Calculated properties

With optB88-vdW, we obtain for PtSeS in P2/m (remark: doubtful: it includes the strain energy of another functional's geometry) a mixing energy relative to PtS2 and PtSe2 in the R-3m structure of 3.891 meV atom⁻¹.